DFT results

Formula	Case	Functional	Remark	Result
clean β-Si3N4(10-10) surface	C atom (in C2H3O2; bonded to 3 H and C) of reacted acetic acid (split into C2H3O2 (on Si) and H (on N)), adsorbate coverage of 0.76 per nm²	r²SCAN ΔSCF on r²SCAN+rVV10 geometries	not checked against measurements; other products may be lower; less sure, as electrons probably drifted into a level that the hole pulls down	core-level C 1s binding-energy shift (relative to C bonded to 3 H and C in gaseous AcOH) 1.02 eV; final-state (screening) part of the C 1s shift (relative to C bonded to 3 H and C in gaseous AcOH) -1.09 eV
amorphous SiO2 with 4.1 Si-CH3 groups/nm²	C atom (in a molecule with no bond to the surface; bonded to 3 H and N; one of 4 alike) of intact adsorbed Zr(NEtMe)4, adsorbate coverage of 0.69 per nm²	PBEsol ΔSCF on r²SCAN+rVV10 geometries	not checked against measurements; one small patch, and a learned potential made the glass	core-level C 1s binding-energy shift (relative to C bonded to 3 H and N in gaseous Zr(NEtMe)4, a mean over 4 such atoms) -0.74 eV
ZrO2(-111) (monoclinic, clean surface)	C atom (bonded to H, N and 2 C; one of 2 alike) of intact adsorbed SiH3(NiPr2), adsorbate coverage of 0.75 per nm²	HSE06 ΔSCF on r²SCAN+rVV10 geometries	not checked against measurements	core-level C 1s binding-energy shift (relative to C bonded to H, N and 2 C in gaseous SiH3(NiPr2)) -1.09 eV
bare amorphous Al2O3	C atom (bonded to 3 H and N; one of 2 alike) of intact adsorbed HNMe2, coverage 0.90 per nm²	HSE06 ΔSCF on r²SCAN+rVV10 geometries	not checked against measurements; one small patch, and a learned potential made the glass	core-level C 1s binding-energy shift (relative to C bonded to 3 H and N in gaseous HNMe2) 0.93 eV
fluorinated monoclinic HfO2(-111) with a surface F density of 18.3 × 10¹⁴ cm⁻²	C atom (bonded to H, 2 C and Co; one of 5 alike) of intact adsorbed CoCp(CO)2, adsorbate coverage of 0.76 per nm²	r²SCAN ΔSCF on r²SCAN+rVV10 geometries	not checked against measurements; the surface is metastable, as it has a lower form; a bond of the surface opens	core-level C 1s binding-energy shift (relative to C bonded to H, 2 C and Co in gaseous CoCp(CO)2) 0.02 eV; initial-state part of the C 1s shift (relative to C bonded to H, 2 C and Co in gaseous CoCp(CO)2) 0.92 eV; final-state (screening) part of the C 1s shift (relative to C bonded to H, 2 C and Co in gaseous CoCp(CO)2) -0.90 eV
pristine Cu(111)	C atom (bonded to 2 H, C and Zn; one of 2 alike) of intact adsorbed ZnEt2, adsorbate coverage of 0.67 per nm²	r²SCAN ΔSCF on r²SCAN+rVV10 geometries	not checked against measurements; at best metastable, as a reacted form is lower	core-level C 1s binding-energy shift (relative to C bonded to 2 H, C and Zn in gaseous ZnEt2, after adding the adsorbate-free surface's work function) -1.65 eV; initial-state part of the C 1s shift (relative to C bonded to 2 H, C and Zn in gaseous ZnEt2, after adding the adsorbate-free surface's work function) 0.98 eV; final-state (screening) part of the C 1s shift (relative to C bonded to 2 H, C and Zn in gaseous ZnEt2, after adding the adsorbate-free surface's work function) -2.63 eV